First-principles data

The reaction OH(surface) + HBr(g) → Br(surface) + H2O(g) on hydroxylated bixbyite In2O3(111), with 3.4 bridging OH per nm², after replacing 3.4 OH per nm² by Br (1.78 nm² cell) was studied in RPBE//r2SCAN+rVV10 (remark: not checked against measurements), where its average ΔE of reaction over the coverage range from zero to the present coverage equals -0.67 eV and its mean energy change of the reaction on going from 2.3 nm⁻² to this coverage equals -0.25 eV.

Within DFT-LDA, P42/nmc tetragonal HfO2 containing 6.25% carbon on the metal sites (stress-free, one quasi-random Hf30C2O64 cell) (remark: the same calculation in r2SCAN+rVV10 missed its lab check; the tetragonal cell is distorted, and is tetragonal only on average; the cell is held, and may deform if free) is found to have a mean static dielectric constant at fixed strain of 26.6, a lowest eigenvalue of the clamped static dielectric tensor of 21.7, an intermediate principal low-frequency dielectric constant at constant strain, ionic plus electronic of 26.2 and a maximum principal value of the clamped static dielectric tensor (constant strain) of 31.8.

PdAl2 (Fm-3m, #225) was studied in RPBE + Boltzmann transport with electron-phonon scattering (remark: the same calculation in r2SCAN missed its lab check), where its ρph(295 K) equals 6.76 μΩ-cm and its EMFP at 295 K (ρλ product / phonon-limited resistivity) equals 11.9 nm.

Within LAK on r2SCAN geometries, InP:C (F-43m, N_C = 3.1×10²⁰ cm⁻³, 1.56% of P sites) (periodic array of neutral dopants, at the undoped r2SCAN+rVV10 lattice, no spin-orbit coupling) (remark: not checked against measurements) is found to have a ratio of doped to pristine band group velocity at the Fermi level, with supercell folding corrected for of 0.98, a Bloch spectral weight of the unfolded band at the Fermi level EF of 98 %, a C-derived fraction of the band at the Fermi level EF of 2.1 % and a projected weight of the undoped band on the atom to be replaced, at the Fermi surface of 1.2 %.